DFT results

orthorhombic CrVO4 (space group Cmcm), (001) surface, ending in half a plane of Cr over O, from the bulk band edges; r²SCAN+U; electron affinity: 4.09 eV
Pd4Ge (space group #65), (010) face, top layer 2 Pd, then Ge; r²SCAN; tensile surface stress averaged over directions: 1.9 N/m